According to DFT-HSE06, CsLi3Hg2S4 (cesium lithium mercury sulfide) in Cmme has a calculated band gap of 3.34 eV.
According to DFT-r2SCAN, the Li-Mg-Hg compound Li4Mg3Hg2 in C2/m has a volume of 18.6 Å³/atom.
According to DFT-r2SCAN, Na2Au6Zn11 in R-3m has a density of 10.12 g/cm³, an energy above competing phases of 2 meV/atom, a cohesive energy of 2.26 eV/atom and a states at Fermi level of 0.24 per eV per atom.
At the DFT-r2SCAN level, Fe9N8 (iron nitride) in R3m shows a largest atomic moment of 3.18 μB and a magnetisation of 0.13 T.